Calculated properties

When Nb on Si's site in zinc-blende GeSi (space group F-43m) (ordered model, charge -1, 2 unpaired electrons) is calculated with r2SCAN + T-matrix (remark: not checked against measurements; leaves out scattering by the defect's spin or reorientation; the real, disordered material conducts heat much less well), the frequency of resonant phonon scattering is 2.1 THz.
We ran HISS on Ag on Si's site next to interstitial H in diamond cubic Si (space group Fd-3m) (net spin 1 μB at charge +1 and 2 μB at charge 0) (remark: the spin is unsure; such values missed their lab check) and found that its Franck–Condon relaxation energy in charge state +1 after a vertical transition from charge state 0 is 0.12 eV, its Huang–Rhys factor on the q = +1 potential energy surface, starting from the q = 0 structure is 8.2, its effective phonon energy at charge +1, +1/0 configuration coordinate is 15 meV, its Franck–Condon relaxation energy in charge state 0 after a vertical transition from charge state +1 is 0.12 eV, its Huang–Rhys factor on the q = 0 potential energy surface, starting from the q = +1 structure is 8.3 and its effective phonon energy at charge 0, +1/0 configuration coordinate is 15 meV.
We ran PBE0-D3(BJ)//ωB97X-D3(BJ) on dissociative electron ionisation of an isolated SiH3O molecule giving neutral Si(O)H2, H⁺ and 2 outgoing electrons (parent molecule: siloxy radical) (remark: not checked against measurements) and found that its 0 K thermochemical limit for the reaction is 15.00 eV.
When gaseous Fe(NO) (name: nitrosyliron) is calculated with ωB97X-D3(BJ) (remark: a ground state's spin is unsure), the Fe–N separation is 1.791 Å.
When the dissociation of adsorbed SiCl2OH into adsorbed SiCl2 and OH on the Si-terminated (112) surface of tetragonal MoSi2 is calculated with r2SCAN+rVV10//rev-vdW-DF2 (remark: the same calculation in rev-vdW-DF2 missed its lab check), the activation barrier relative to the adsorbed reactant is 0.14 eV.
We ran transition-state theory on r2SCAN+rVV10 with PBEsol's prefactor on an isolated Rh adatom at an In-alloyed A-type step edge on Rh(111) (In in alternate edge sites) (remark: this method missed its lab check on barriers; the program warned about an electronic state; the slab's magnetism may be an artefact; the added element's arrangement is assumed) and found that its jump rate per path over the step edge to the lower terrace at 25 °C is 0.0019 s⁻¹, its jump rate per path over the step edge to the lower terrace at 100 °C is 1.9 s⁻¹, its jump rate per path over the step edge to the lower terrace at 250 °C is 5200 s⁻¹ and its jump rate per path over the step edge to the lower terrace at 400 °C is 420000 s⁻¹.
We ran r2SCAN on wurtzite GaN with B on 6.25% of the cation sites (stress-free, one quasi-random Ga45B3N48 cell, uniform polarization reversal through the layered hexagonal structure) (remark: the same calculation in r2SCAN+rVV10 missed its lab check; real films switch at far lower fields) and found that its intrinsic E_c from the steepest slope of the path (forward) is 38.2 MV/cm and its intrinsic coercive field from the maximum slope of the switching path, backward is 38.2 MV/cm.
We ran r2SCAN on a Zn atom (with a share of the trapped electrons; neighbours O at 1.96 and 2.00 Å; nearest metal Ga at 2.49 Å; 1.65 Å from the defect) at an O vacancy (charge 0; the missing O was bonded to 2 Ga and 2 Zn; nearest metals Ga at 1.4 Å, Zn at 1.6 Å, Zn at 2.3 Å, Ga at 2.4 Å and Zn at 3.5 Å) in amorphous InGaZnO4 (remark: such values missed their lab check; a learned potential made the glass) and found that its C_Q(⁶⁷Zn) is 37.7 MHz and its asymmetry parameter η of the electric field gradient tensor is 0.68.
We ran optB88-vdW//rev-vdW-DF2 on CH3C(CH)OH(a) → CH2C(CH)OH(a) + H(a) on the Ru(0001) facet (remark: not checked against measurements) and found that its surface reaction energy ΔE, each adsorbate in its own cell is -0.06 eV.
We ran rev-vdW-DF2 on surface-bound SiF4 on silicon-terminated CoSi2(111) and found that its intramolecular F–Si bond length of the adsorbed species is 1.57 Å.
When interstitial N in CuAl (space group C2/m) (cell with β = 125°) is calculated with PBEsol + defect scattering theory (remark: not checked against measurements), the average residual resistivity per at.% over crystal directions, dilute limit is 16.9 μΩ cm per at.%.
When the aqueous cleavage of the Si-N bond of SiF3-N(SiH3)2 (a cluster model of silicon nitride) by HF with HCl (3 further explicit waters, etchant at 1 mol/L, its parts already together, associative path) is calculated with ωB97M-V/C-PCM//B3LYP-D4 (remark: this method missed its lab check), the ΔG of the reactant complex vs. separated reactants (25 °C) is 35.7 kJ mol⁻¹, the Gibbs free energy of the first transition state (Si-F bond formation) relative to the separated reactants at 25 °C is 54.0 kJ mol⁻¹, the Gibbs free energy of the first intermediate (adduct) relative to the separated reactants at 25 °C is 50.2 kJ mol⁻¹, the Gibbs free energy of the second transition state (H transfer) relative to the separated reactants at 25 °C is 49.4 kJ mol⁻¹, the Gibbs free energy of the second intermediate (adduct) relative to the separated reactants at 25 °C is 8.0 kJ mol⁻¹ and the free energy of the third transition state (Si–O bond forming, hydrogen transfer) with respect to the isolated reactants at 25 °C is 12.9 kJ mol⁻¹.